Crystal  Case  Theory  Remark  Stable charge across the gap of Si [e]
an O vacancy near the interface of Si2N2O on Si(001)  0.3 Å into the amorphous Si2N2O from interface 1, at a site bonded to 2 Si  TASK  one site in one model; shallow levels aren't counted; includes a wider rearrangement of the stack  0.00
interstitial O near the interface of HfO2 on Si(001)  6.5 Å into the amorphous HfO2 from interface 1, the upper (001) face of Si against HfO2, bonded to 3 Hf + 1 O at charge 0, bonded to 3 Hf at charge -2  HSE  one site in one model; shallow levels aren't counted; includes a wider rearrangement of the stack; its depth differs with its charge  -2
O vacancy near the nitrided SiO2/Si(001) interface  4.0 Å from interface 1 in a-SiO2, coordinated by 2 Si  HSE  one site in one model; shallow levels aren't counted  0.00
Cl-decorated •Si≡Si_3 center in the near-interface region of a HfSiO4/Si(001) stack  0.7 Å beneath the top (001) surface of Si in contact with HfSiO4, interface 1  HISS  one site in one model; shallow levels aren't counted; a lower structure may be missing  0.00